| compound | case | functional | remark | result |
|---|---|---|---|---|
| amorphous HfO2 with 6.7 OH per nm² | N atom (bonded to H and 2 C, and to Hf of the surface) of intact adsorbed HNEt2, coverage 0.84 per nm² | HSE06 ΔSCF on r2SCAN+rVV10 geometries | not checked against measurements; one small patch, and a learned potential made the glass | core-level N 1s binding-energy shift (relative to N bonded to H and 2 C in gaseous HNEt2) -0.07 eV |
| α-cristobalite SiO2(101) with 2.4 OSiMe3 and 2.4 OH per nm² | N atom (in a molecule with no bond to the surface; bonded to 2 C and Sn; accepting an H bond from O) of intact adsorbed Sn(NMe2)4, coverage 0.61 per nm² | r2SCAN ΔSCF on r2SCAN+rVV10 geometries | not checked against measurements; one of several forms of this termination; at best metastable, as a reacted form is lower | core-level N 1s binding-energy shift (relative to N bonded to 2 C and Sn in gaseous Sn(NMe2)4) -0.06 eV; initial-state part of the N 1s shift (relative to N bonded to 2 C and Sn in gaseous Sn(NMe2)4) 0.80 eV; final-state (screening) part of the N 1s shift (relative to N bonded to 2 C and Sn in gaseous Sn(NMe2)4) -0.86 eV |